First-principles data

* ZnTe [F-43m], +2% biaxial strain in the (001) plane, other dimensions held: SevenNet-0 (machine-learned potential) energy relative to the unstrained structure 6.515 meV per atom, average in-plane normal stress (+ tensile, − compressive) 1.695 GPa
* Bi2SeTe2, 2D slab: DFT-HSE06 calculated band gap 1.6 eV
* Fe6GaAs [P-6m2], ferromagnetic: DFT (LDA) N(E) within ~0.2 eV of E_F 0.905 states/eV per atom, degree of spin polarisation around E_F -17.35 %, maximum site-projected spin moment 2.108 μ_B
* ordered Ti0.5Hf0.5Si [Pmmm]: TPSS N(E) within ~0.2 eV of E_F 0.485 states/eV per atom
* Hf2CN [R-3m], biaxial ε_∥ = -3%, (0001) plane: DFT-PBEsol out-of-plane strain ε_⊥ for the (0001) orientation 1.928 %
* CaBe2N2 [P-3m1]: PET-MAD-S 1.6 (machine-learned potential) lowest zone-centre optic mode frequency (negative when imaginary) 261.2 cm⁻¹
* cubic PbZrO3 [Pm-3m]: DFT-PBE a-axis length 4.187 angstrom, volumetric mass density 7.835 g/cc, mean nearest-neighbour distance 2.267 angstrom [measured: a = 4.16 Å (cubic perovskite, paraelectric, 523 K), density = 7.9826 g/cm³ (cubic perovskite, 520 K, X-ray density from lattice constant)]
* montroydite (HgO) [Pnma]: PBE+D3(BJ) ε(0) 12 [measured: static permittivity = 9.4 (298 K, yellow form, at 100 kHz)]
* KYGa2Sb2 [Pmm2], under an applied pressure of 3 GPa: DFT (LDA) calculated band gap 0.0 eV
* CuIn4 [C2/m], under an applied pressure of 1.5 GPa: DFT-PBEsol longest Cu bond length in the first coordination shell 2.695 angstrom, volume change -2.746 %
* α-LiAlO2, +1% [0001] uniaxial strain, lateral dimensions fixed: DFT-PBEsol mean nearest-neighbour distance 1.966 angstrom, d_min(O–first shell) 1.917 angstrom, longest O bond length in the first coordination shell 2.115 angstrom
* CsRbAl2Cl6 [F-43m], in the CsRbTl2Cl6 lattice: HSE06@PBE calculated minimum vertical band gap 4.218 eV
* HfWSi2O8 [C2/m]: DFT (LDA) calculated band gap 0.0 eV
* ordered Ge0.5Si1.5C3 [R3m]: GFN1-xTB (tight binding) N(E) within ~0.2 eV of E_F 0.162 states/eV per atom
* Ag3Ni3Sn2 [P-6m2]: MACE-MPA-0 (machine-learned potential) lowest zone-centre optic mode frequency (negative when imaginary) 68.59 cm⁻¹
* Cd3SnS2Te2 [P4/mmm], under an applied pressure of 0.5 GPa: DFT-r2SCAN a-axis length 4.124 angstrom, c lattice constant 11.88 angstrom, volumetric mass density 6.372 g/cc, mean nearest-neighbour distance 2.849 angstrom, d_min(Cd–first shell) 2.775 angstrom, longest Cd bond length in the first coordination shell 3.163 angstrom
* PbSi5C6 [P3m1]: GFN1-xTB (tight binding) average volume per atom 12 Å³/atom
* half-Heusler LuNiSb [F-43m], +3.6% biaxial strain in the (111) plane, other dimensions held: DFT-PBEsol energy relative to the unstrained structure 36.27 meV per atom, average in-plane normal stress (+ tensile, − compressive) 7.598 GPa
* LaScO3 [P2/m]: DFT-PBEsol a-axis length 5.895 angstrom, b 3.716 angstrom, c lattice constant 6.303 angstrom, volumetric mass density 5.585 g/cc, mean nearest-neighbour distance 2.178 angstrom, conventional-cell β 92.86 degrees [measured: LaScO3 (perovskite, Pnma): density = 5.786 g/cm³ (from unit-cell volume)]
* ordered Ga0.75Al0.25As [Pm], biaxial ε_∥ = -2%, (001) plane: HSE06@PBE calculated band gap 1.5 eV [measured: Ga0.75Al0.25As (alloy, F-43m): band gap = 1.81 eV (film, 300 K, direct, reflectivity)]
* ordered In0.4Ga0.6N [R3m]: GFN1-xTB (tight binding) Voigt–Reuss–Hill shear modulus 41.20 GPa, polycrystalline Young's modulus (Hill) 107.2 GPa, elastic constant C11 146.1 GPa, elastic constant C12 59.67 GPa, elastic constant C13 56.49 GPa, elastic constant C33 170.9 GPa
* InBiNb2S4Se4, 2D slab: DFT-PBEsol (remark: doubtful) E_vac − E_VBM 5.7 eV
* NbSnO4 [Cmmm], under an applied pressure of 9 GPa: DFT-PBEsol longest Nb bond length in the first coordination shell 2.051 angstrom, volume change -4.111 %
* HgMg5Se2Te4 [P3m1]: PET-OMat-S (machine-learned potential) elastic constant C44 10.62 GPa, Poisson's ratio (Hill) 0.349, longitudinal sound velocity v_l (polycrystalline) 3.552 km s⁻¹, S-wave velocity of the polycrystalline material 1.712 km s⁻¹, θ_D^el 179.6 K